Computed values

| crystal | symmetry | case | method | calculated bandgap energy [eV] |
|---|---|---|---|---|
| RhNiAl2 | P4/mmm | (110) facet, 6.2 Å slab | DFT (PBEsol) | 0.00 |
| Sr2PdO3 | - | (001) film, about 13 Å thick | HSE06@PBE | 2.10 |
| monoclinic Cu2SnS3 | - | (010) facet, 5.8 Å slab | DFT (r2SCAN) | 0.19 |
| PbZnTe2 | P63mc | freestanding sheet, 1 layer thick | DFT (LDA) | 1.38 |